Computed values

Q: What does MS-B86bl give for a (110)-oriented film of CdLi<sub>2</sub>Sb (~7 Å thick, outermost Cd replaced by Tl) (remark: doubtful: the k-mesh, or the interpolation on it, may be too coarse)?
A: The workfunction is 3.58 eV.

Task: estimate the PBEsol result for the (100) surface of tetragonal InNb<sub>8</sub> in I4/mmm, no. 139 (film thickness 4.9 Å).
Answer: workfunction 3.66 eV